Simulation summary

γ-MoC [P-6m2] | r2SCAN | mass density: 8.66 g/cm3 | energy relative to the most stable decomposition products: -58 meV per atom | cohesive energy E_c: 6.77 eV atom⁻¹ | DOS at E_F: 0.19 per eV per atom [experiment: density 8.774 g/cm³ (WC type, 298 K, theoretical, from lattice constants)]
Mn6Fe7 [I4/mmm] | r2SCAN | mass density: 7.34 g/cm3 | energy relative to the most stable decomposition products: 126 meV per atom | cohesive energy E_c: 3.88 eV atom⁻¹ | DOS at E_F: 0.54 per eV per atom
InSnS3 [No. 162] | r2SCAN+rVV10 | mass density: 4.46 g/cm3 | energy relative to the most stable decomposition products: 156 meV per atom | cohesive energy E_c: 3.56 eV atom⁻¹
Ra3Co(CN)3 [P63/m] | r2SCAN | mass density: 6.11 g/cm3 | energy relative to the most stable decomposition products: -90 meV per atom | cohesive energy E_c: 5.25 eV atom⁻¹
Ag4HgI6 [Cc] | r2SCAN | mass density: 5.68 g/cm3 | energy relative to the most stable decomposition products: 12 meV per atom | cohesive energy E_c: 2.09 eV atom⁻¹
Y2Cu2Si3 [No. 63] | r2SCAN | mass density: 5.26 g/cm3 | energy relative to the most stable decomposition products: 47 meV per atom | cohesive energy E_c: 4.98 eV atom⁻¹ | DOS at E_F: 0.33 per eV per atom
barium nickel fluoride (BaNiF4) [No. 36] | r2SCAN+U | mass density: 5.16 g/cm3 | energy relative to the most stable decomposition products: 2 meV per atom
AuSbF6 [No. 2] | r2SCAN | mass density: 5.48 g/cm3 | energy relative to the most stable decomposition products: 50 meV per atom | cohesive energy E_c: 3.37 eV atom⁻¹
DyIr6B4 [No. 191] | r2SCAN | mass density: 14.63 g/cm3 | energy relative to the most stable decomposition products: 33 meV per atom | DOS at E_F: 0.23 per eV per atom
Y2RuCd [No. 123] | r2SCAN+rVV10 | mass density: 7.20 g/cm3 | energy relative to the most stable decomposition products: -24 meV per atom | cohesive energy E_c: 4.58 eV atom⁻¹ | DOS at E_F: 0.64 per eV per atom
Cu2ZnSiTeS3 [No. 8] | r2SCAN | mass density: 4.66 g/cm3 | energy relative to the most stable decomposition products: 51 meV per atom | cohesive energy E_c: 3.65 eV atom⁻¹
LaInO [No. 129] | r2SCAN | mass density: 6.25 g/cm3 | energy relative to the most stable decomposition products: 29 meV per atom | cohesive energy E_c: 5.34 eV atom⁻¹ | DOS at E_F: 0.48 per eV per atom